Simulation summary

Crystal  Theory  Remark  E_diss at 0 K [eV]
loss of F⁻ from gaseous InFI⁻ to give InI  ωB97M-V//ωB97X-D3(BJ)  not checked against measurements  2.80
gas-phase dissociation SiCl(NHMe)⁺ → Si(NHMe) + Cl⁺  ωB97M-V//ωB97X-D3(BJ)  not checked against measurements  8.79
loss of NH2 from gas-phase RuCl3(NH2)⁺ to form RuCl3⁺  ωB97M-V//ωB97X-D3(BJ)  not checked against measurements  3.05
gas-phase dissociation TeCl(NHMe)⁻ → Te(NHMe) + Cl⁻  ωB97M-V//ωB97X-D3(BJ)  not checked against measurements  0.63
loss of PH3 from gas-phase W(CO)4(PH3)⁺ to form W(CO)4⁺  ωB97M-V//ωB97X-D3(BJ)  not checked against measurements; far from the other functionals  2.04
F loss from SbF5⁺ to give SbF4⁺ in the gas phase  ωB97M-V//ωB97X-D3(BJ)  not checked against measurements  0.27
the gas-phase dissociation FeO(OH)⁺ → Fe(OH) + O⁺  ωB97M-V//ωB97X-D3(BJ)  not checked against measurements; the double hybrid and the other functionals disagree; a ground state's spin is unsure  8.38
gas-phase dissociation Se(NEtMe)(OH)⁺ → Se(OH) + NEtMe⁺ (rearranged)  ωB97M-V//ωB97X-D3(BJ)  not checked against measurements; the ion is at best metastable  -0.29